Task: estimate the PW91 result for InCo [Pm-3m].
Answer: density of states within about 0.2 eV of the Fermi energy 0.629 states/eV per atom, average Fermi velocity 4.226 10⁵ m/s, spin polarization around the Fermi energy 28.31 % and maximum atom-resolved spin moment 0.473 μB